When NiCuAl (space group P3m1) is calculated with MACE-MPA-0 (machine-learned potential), the second-order elastic constant C44 is 50.81 GPa.

We ran PBEsol on ZrTi3Li4 (space group I4mm) and found that its calculated energy gap is 0.00 eV.

When a neutral S interstitial in Ni3S4 (space group Fd-3m) (28-atom cell, S-rich) is calculated with LDA (remark: doubtful: it includes the strain energy of another functional's geometry), the E_f is 1.42 eV.

We ran PBEsol on an As dopant on an O site (site 1 of 3) in Ta2O5 (space group Pbam) (site fraction 1/20) and found that its unit-cell parameter a is 5.715 angstrom, its b is 12.11 angstrom, its c-axis length is 3.649 angstrom, its ⟨dNN⟩ (dopant site, 2-fold coordination) is 2.578 angstrom and its ΔV_atom/V_atom is 3.674 %.

We ran r²SCAN on SnGe2STe2 (space group Cm) and found that its E_form is -0.15 eV per atom.

We ran MACE-MPA-0 (machine-learned potential) on AlIn3S6 (space group R3) and found that its arithmetic mean of the Voigt and Reuss shear moduli is 25.69 GPa, its Young's modulus (Voigt–Reuss–Hill average) is 69.41 GPa, its highest Γ-point phonon frequency of the simulation cell is 322.1 cm^-1, its enthalpy of mixing ΔH_mix from the R-3c end members Al2S3 and In2S3 is 15.78 meV atom⁻¹, its Poisson's ratio (Voigt–Reuss–Hill average) is 0.351 and its longitudinal wave velocity of the polycrystalline aggregate is 5.047 km/s.

We ran non-SCC DFTB+LJ (tight binding) on a sheet of rhombohedral MoS2 (1 ML) and found that its directional harmonic mean hole mass ⟨1/mh*⟩⁻¹ is 0.906 mₑ.

When CsRbSnBrCl5 (space group Imm2) is calculated with SevenNet-0 (machine-learned potential), the highest Γ-point phonon frequency of the simulation cell is 270.3 cm^-1 and the enthalpy of mixing ΔH_mix from the F-43m end members CsRbSnBr6 and CsRbSnCl6 is 1.608 meV atom⁻¹.

When the (010) surface of ZrTiSi2 (space group Pmc21) (10.4 Å film) is calculated with SevenNet-l3i5 (machine-learned potential), the surface energy σ is 2.05 J/m².

When a sheet of In2SeS (space group R3m) (4 layers) is calculated with PBE0@PBE, the calculated energy gap is 1.89 eV.

When MoCoSi(110) (space group F-43m) (d_slab = 5.9 Å) is calculated with PBEsol, the electronic density of states near the Fermi level (within about 0.2 eV) is 0.633 states/eV per atom.

When a sheet of TiPtSTe3 (space group Pm) (1 layer) is calculated with r2SCAN+rVV10, the calculated energy gap is 0.00 eV.

We ran PBEsol+D3 on MgZn3Ge2Si2N8 (space group P1) and found that its calculated energy gap is 2.69 eV.

We ran PBE on Cd8Te3Se5 (space group Cm) and found that its mean nearest-neighbour (NN) distance of tellurium for a coordination number of 4 is 2.843 angstrom and its mean nearest-neighbour (NN) distance of selenium for a coordination number of 4 is 2.700 angstrom.

When IrCu5Al6 (space group Pmmm) is calculated with r2SCAN+rVV10, the electronic density of states near the Fermi level (within about 0.4 eV) is 0.217 states/eV per atom.

We ran PBEsol on a sheet of SnGeTeSe3 and found that its E_form is -0.14 eV per atom.

When Pd2GeSi(100) (space group Pmn2_1) (d_slab = 7.0 Å) is calculated with PBEsol, the electronic density of states near the Fermi level (within about 0.2 eV) is 0.355 states/eV per atom.

When a sheet of BiSbTe3 (space group P21/m) (2 layers) is calculated with PBE+D3(BJ), the ionization potential (IP) is 4.79 eV.

When a neutral Sn monovacancy in SnGe4 (space group Cm) (30-site supercell, μ_Ge at the Ge-rich limit) is calculated with PBE (remark: doubtful: it includes the strain energy of another functional's geometry), the E_f is 1.78 eV.

We ran MACE-MPA-0 (machine-learned potential) on SnPbSi2CGe3 (space group Pm) and found that its arithmetic mean of the Voigt and Reuss shear moduli is 24.72 GPa, its Young's modulus (Voigt–Reuss–Hill average) is 65.50 GPa, its highest Γ-point phonon frequency of the simulation cell is 533.4 cm^-1, its enthalpy of mixing ΔH_mix from the Amm2 end members SnSi3CGe3 and SnPb3CGe3 is 9.563 meV atom⁻¹, its Poisson's ratio (Voigt–Reuss–Hill average) is 0.325 and its longitudinal wave velocity of the polycrystalline aggregate is 4.113 km/s.

We ran r²SCAN on a (110) film of PtAl2 (film thickness ~8 Å) and found that its WF is 4.52 eV.

We ran SevenNet-0 (machine-learned potential) on YNbO4(100) (space group P2_1) (d_slab = 10.2 Å) and found that its surface energy σ is 0.85 J/m².

We ran LDA on a sheet of TiSTe (space group P3m1) (4 layers) (remark: doubtful) and found that its WF is 5.39 eV.

When the (10-10) surface of In5GaP6 (space group P31m) (12.5 Å film) is calculated with HSE06@PBE, the ionization potential (IP) is 5.60 eV.